Calculated properties

## amorphous HfO2 with 6.7 F per nm², O atom (bonded to C, and to Hf of the surface) of intact adsorbed Mo(CO)6, coverage 0.84 per nm²
r²SCAN on r²SCAN+rVV10 geometries results
remark: one small patch, and a learned potential made the glass; the surface is metastable, as it has a lower form
Bader atomic charge q(O) in the electronic ground state: -1.20 e
Bader charge of O with the core hole (hole charge included): -0.73 e
increase in the adsorbate's Bader electron population with the core hole (an overestimate of the charge transfer): 0.08